First-principles data

Ti₂ScO₅ [No. 9] by r2SCAN+U → width of the fully spin-polarized energy window below the VBM 3.04 eV, fully spin-polarised energy range at the bottom of the conduction band 0.10 eV
BaMnRuO6 [P312] by r2SCAN+U → width of the fully spin-polarized energy window below the VBM 0.65 eV, fully spin-polarised energy range at the bottom of the conduction band 0.61 eV